First-principles data

IrTi$_4$Hf (space group C2/m) by r2SCAN -> nearest-neighbour bond length d(Ti–Ir) 2.57 Å, d$_{NN}$(Ti–Ti) 2.69 Å, nearest-neighbour bond length d(Hf–Ir) 2.76 Å